DFT results

| Formula | Space group | System | Method | Remark | Result |
|---|---|---|---|---|---|
| orthorhombic Cu2Sc2Sn (100) surface | Cmmm | 8.3 Å thick layer | PET-OMat-S (machine-learned potential) | - | surface energy 1.45 J/m² |
| orthorhombic CuLa2Mg4Pt (010) surface | Amm2 | 8.7 Å thick layer | mBEEF | - | theoretical band gap 0.00 eV |
| rhombohedral Ni3Pt (10-10) surface | R-3m | 5.3 Å thick layer | HISS | doubtful: it includes the strain energy of another functional's geometry | surface energy 1.62 J/m² |
| rhombohedral HKS (11-20) surface | R3m | 12.3 Å thick layer | HISS | - | theoretical smallest direct gap 4.547 eV |
| rhombohedral CdMgTe5Zn3 | R3m | - | PET-OMat-S+D3(BJ) (machine-learned potential) | - | elastic constant C44 13.93 GPa; Poisson's ratio (Hill average) 0.331; longitudinal speed of sound in a polycrystal 3.490 km/s; transverse speed of sound in a polycrystal 1.755 km/s; elastic Debye temperature 187.7 K |
| tetragonal O8SiSn6 | I-4m2 | Cd replacing Sn (Cd_Sn), 1-in-12 replacement | hybrid DFT (HSE06) | - | lattice constant a 7.427 Å; lattice constant c 9.822 Å; mean distance from the doped site to its 2 nearest neighbours 2.175 Å; change in volume per atom -3.087 % |
| orthorhombic Pb3SSe3Sn | Amm2 | neutral Sn vacancy (V_Sn), 32 atoms/cell | hybrid DFT (HSE06) | - | mean outward shift of the defect site's first shell of neighbours 0.180 Å |
| triclinic AgAu10Ir | P-1 | - | hybrid DFT (HSE06) | doubtful: the cells may be in different spin or electronic states, so their differences needn't come from the stated change | energy of mixing from IrAu5 and AgAu5 in the C2/m structure 22.37 meV/atom |